Q: What does r2SCAN give for a Zn atom (neighbours O at 1.87, 1.96, 2.05 and 2.08 Å; nearest metal Ga at 2.79 Å; 2.65 Å from the defect) at interstitial H (charge +1; as a hydroxyl; nearest metals Ga at 2.5 Å, Zn at 2.6 Å, Zn at 2.6 Å, Zn at 2.7 Å and Zn at 2.7 Å) in amorphous oxide with a metal composition of In:Ga:Zn = 1:3:2 (remark: not checked against measurements; a learned potential made the glass; without the cell's charged background, about 0.2 eV higher per unit of positive charge; with the core hole its sign may differ)?
A: The initial-state Zn 1s core-level shift (CLS) from the mean Zn binding energy in the defect-free film is 0.35 eV and the initial-state zinc 1s core-electron binding energy minus that of the same atom without the defect is 0.56 eV.